Calculated properties

## CuLi3S2 (P-4m2)
hybrid DFT (HSE06) results
average volume per atom: 15 A^3/atom

## CuNiSi6Tb (Cmcm)
DFT (r2SCAN) results
average volume per atom: 16 A^3/atom

## anatase TiO2 (I41/amd)
Boltzmann equation in r2SCAN results
wave-like tunneling fraction of the lattice thermal conductivity at 300 K from the Boltzmann transport equation with r2SCAN: 6 %
isotropic average of the lattice thermal conductivity at 300 K at the r2SCAN level: 9.9 W/mK
κL anisotropy (max/min) at 300 K from the r²SCAN phonon BTE: 2.05
r2SCAN BTE phonon thermal conductivity κph in the direction of poorest heat conduction at 300 K: 5.81 W/mK
mean relative phonon linewidth at 300 K (BTE, r2SCAN): 3.9 %
experiment: TiO2 (anatase, I41/amd): thermal conductivity 5.7 W/(m K) (300 nm polycrystalline sputtered film, through-thickness, electrical conductivity below 3 S/m, pulsed light heating thermoreflectance)

## ClHfN (R-3m)
r2SCAN+D4 results
mass density: 7.35 g/cc

## SrGa (P63/mmc), no spin
DFT (r2SCAN) results
mass density: 4.02 g/cc
cohesive energy of the solid: 2.69 eV/atom
D(EF): 0.643 per eV per atom

## As2Ca4Ga2S3 (R3m)
DFT (r2SCAN) results
highest zone-centre vibrational wavenumber excluding the longitudinal-optical (LO) shift: 328 cm⁻¹
frequency ω of the phonon with the highest infrared intensity: 229 cm⁻¹
strongest IR peak intensity normalized to the sum of all IR intensities: 32 %
integrated intensity of the strongest infrared band: 1488 km/mol per formula unit
total IR intensity per unit volume: 18.15 km/mol per Å³

## Al2Th (P6/mmm)
DFT (PBEsol) results
square-wire resistivity ρ (w = 8 nm, T = 300 K, SOC included): 75.4 micro-ohm cm

## Li5P (P6/mmm)
DFT (r2SCAN) results
mass density: 1.28 g/cc
signed distance to the hull of all other phases (positive above): 86 meV per atom
cohesive energy of the solid: 2.32 eV/atom
D(EF): 0.07 per eV per atom